DFT results

| Crystal | Case | Theory | Remark | Infrared intensity per cell for polarization perpendicular to the surface [km/mol] |
|---|---|---|---|---|
| α-cristobalite SiO2(101) with 4.9 single silanols per nm² | band of the antisymmetric Si-C stretch of CH3 bonded to Si (mixed with the rock of CH3 bonded to Si; one mode per cell) at the reacting site before the step O-SiMe3* + InMe3 → O-InMe2* + SiMe4 (earlier: SiMe3(NMe2) binds at O-H and loses NMe2 as HNMe2), 1.6 nm² cell | r2SCAN+rVV10 | not checked against measurements; less sure, as it couples to atoms that were held | 0.1 |